{"compound": "Pt3Pd2Zn4", "space_group": "P-3m1", "system": "(0001) surface, 8.0 Å film", "method": "HISS", "remark": "doubtful: it includes the strain energy of another functional's geometry", "E_surf [J m⁻²]": 1.6}
{"compound": "(11-20) rhombohedral Ba2PdSe surface", "space_group": "R-3m", "system": "9.1 Å slab", "method": "HSE", "E_surf [J m⁻²]": 0.5}
{"compound": "(110) tetragonal V3Mo2Rh surface", "space_group": "P4/mmm", "system": "4.3 Å slab", "method": "SG4", "remark": "doubtful: it includes the strain energy of another functional's geometry", "E_surf [J m⁻²]": 2.8}
{"compound": "SrAu2Ag2", "space_group": "I4/mmm", "system": "(100) surface, 8.3 Å film", "method": "vdW-DF3-opt2", "remark": "doubtful: it includes the strain energy of another functional's geometry", "E_surf [J m⁻²]": 1.0}
{"compound": "(10-10) hexagonal Mg3Y3PtSi2 surface", "space_group": "P-62m", "system": "18.6 Å slab", "method": "r2SCAN+SOC", "E_surf [J m⁻²]": 1.4}
{"compound": "(11-20) rhombohedral MgCd2Zn2Se5 surface", "space_group": "R3m", "system": "8.3 Å slab", "method": "MACE-MPA-0 (machine-learned potential)", "E_surf [J m⁻²]": 0.3}
{"compound": "RbMnVBr6", "space_group": "P312", "system": "(11-20) surface, 6.7 Å film", "method": "PET-OMat-S (machine-learned potential)", "E_surf [J m⁻²]": 0.1}
{"compound": "(11-20) hexagonal Ti4AuC2Sb surface", "space_group": "P-6m2", "system": "7.8 Å slab", "method": "HSE", "remark": "doubtful: it includes the strain energy of another functional's geometry", "E_surf [J m⁻²]": 1.9}